Calculated properties

Calculations on a neutral Ca vacancy in Ca2Al2O5 [Ima2] (Ca-rich) with r2SCAN meta-GGA yield a defect formation energy without geometry optimisation of 10.07 eV. With HSE06 hybrid DFT, we obtain for the (11-1) surface of AgCuIn2Te2Se2 [C2] (ending in Ag over Te, from the bulk band edges) an electron affinity (EA) of 4.61 eV. With DD-RSH-CAM, we obtain for S vacancy in Zn4Se3S [P-43m] a charge-state transition level (2+/0) referenced to the VBM of 1.84 eV, a charge-state transition level (2+/0) under the CBM of 1.38 eV, a charge-state transition level (0/−) referenced to the VBM of 2.85 eV, a charge-state transition level (0/−) under the CBM of 0.36 eV, a charge-state transition level (−/2−) referenced to the VBM of 3.02 eV and a charge-state transition level (−/2−) under the CBM of 0.19 eV. Calculations on Bi4O11Ta2 [P-1, No. 2] with r2SCAN meta-GGA yield a ΔH_f of -2.10 eV/atom. With r2SCAN meta-GGA, we obtain for a neutral Bi vacancy in BiRhSe [P213] (Bi-rich) a defect formation energy without geometry optimisation of 3.53 eV and a total magnetic moment change ΔM of 1 μ_B. Calculations on Y at the Ca position neighboring the F self-interstitial in alpha-CaF2 with PBE0 yield an E_b (positive = bound) for (Y_Ca-F_i)• from Y_Ca• + F_i× of 0.02 eV and an E_b (positive = bound) for (Y_Ca-F_i)× from Y_Ca• + F_i′ of 0.61 eV. With HSE06 hybrid DFT, we obtain for ordered GeTe0.2Se0.8 (31-2) [C2/m, No. 12] (top layer Ge5TeSe4, then Ge5TeSe4, from the bulk band edges) an electron affinity (EA) of 3.68 eV. With r2SCAN with HSE06 band edges, we obtain for O on N's site in BaSi6ON8 [Imm2] (site 4c at 0.23 0 0.44, in the growth that favours it most) a formation energy at the VBM for charge state +1 of -2.67 eV and a formation energy at the VBM for charge state -1 of 6.68 eV.